Simulation summary

- HfO2(-111) (monoclinic, clean surface), N atom (in C6H18N3Sn; bonded to 2 C and Sn) of the adsorbed product of the step Sn(NMe2)4 → Sn(NMe2)3* + NMe2*, coverage 0.76 per nm²: PBEsol ΔSCF on r2SCAN+rVV10 geometries (remark: its lab check passed, but had no case like this; the product may have lower forms) core-level N 1s binding energy (from the vacuum level of the adsorbate-free surface, calibrated to one measured line) 403.57 eV
- amorphous Al2O3 bearing 7.2 OH groups per square nanometer, N atom (bonded to C and W) of intact adsorbed W(NtBu)2(NMe2)2, coverage 0.45 per nm²: HSE06 ΔSCF on r2SCAN+rVV10 geometries (remark: its lab check passed, but had no case like this; one small patch, and a learned potential made the glass; the surface is metastable, as it has a lower form; at best metastable, as a reacted form is lower) core-level N 1s binding energy (from the vacuum level of the adsorbate-free surface, calibrated to one measured line) 402.87 eV
- (0001)-oriented β-Si3N4 with surface concentrations of 6.0 × 10¹⁴ NH2/cm² and 6.0 × 10¹⁴ NH/cm², N atom (in a molecule with no bond to the surface; bonded to 2 H and C; accepting an H bond from N, donating 2 H bonds to N) of intact adsorbed (3-aminopropyl)triethoxysilane, coverage 0.67 per nm²: PBEsol ΔSCF on r2SCAN+rVV10 geometries (remark: its lab check passed, but had no case like this) core-level N 1s binding energy (from the vacuum level of the adsorbate-free surface, calibrated to one measured line) 402.54 eV, core-level N 1s binding-energy shift (relative to the substrate's own line) 1.99 eV
- hydroxylated monoclinic ZrO2(001), with 7.5 bridging OH per nm², N atom (in C8H24N4Ta; bonded to 2 C and Ta, and to Zr of the surface; one of 2 alike) of the adsorbed product of the step O-H* + Ta(NMe2)5 → O-Ta(NMe2)4* + HNMe2, coverage 0.93 per nm²: PBEsol ΔSCF on r2SCAN+rVV10 geometries (remark: its lab check passed, but had no case like this; the product may have lower forms) core-level N 1s binding energy (from the vacuum level of the adsorbate-free surface, calibrated to one measured line) 402.78 eV